Computed values

We ran HSE06 on a defect pair of C on the Si site and C on the Si site in 4H-SiC (4H polytype, charge +1, spin 1/2, on the quasi-cubic site of Si and the quasi-cubic site of Si, about C1 symmetry, nucleus: C with 3 C at 1.52 to 1.53 Å, part of the defect, 2.73 Å from the atom with the most spin) and found that its principal ¹³C hyperfine value (smallest in size) is 5.31 MHz, its principal ¹³C hyperfine value (middle in size) is 10.2 MHz, its principal ¹³C hyperfine value (largest in size) is 10.4 MHz and its core-polarization part of the isotropic ¹³C hyperfine coupling is 3.48 MHz.

When Pd at a substitutional site in cubic diamond (C) (charge +1, spin 1/2, about C3v symmetry, nucleus: C with 4 C at 1.49 to 1.56 Å and 1 Pd at 2.51 Å, 1.49 Å from the atom with the most spin, mean of 3 alike) is calculated with HSE06, the principal ¹³C hyperfine value (smallest in size) is -18.5 MHz, the principal ¹³C hyperfine value (middle in size) is -20.8 MHz, the principal ¹³C hyperfine value (largest in size) is -22.3 MHz and the core-polarization part of the isotropic ¹³C hyperfine coupling is 2.18 MHz.